First-principles data

Calculations on orthorhombic MgNiSiO4 (space group Pnma) with r2SCAN+U shifted to the HSE06 gap yield a direct optical absorption onset E_onset at 1 μm⁻¹ of 5.71 eV, a calculated optical absorption onset relative to E_g of 0.13 eV, a direct optical absorption onset E_onset at 10 μm⁻¹ of 5.77 eV, an α_dir(589 nm) of 0.00 per μm and a photovoltaic efficiency limit of a 0.5 μm film from direct optical transitions of 0.0 %.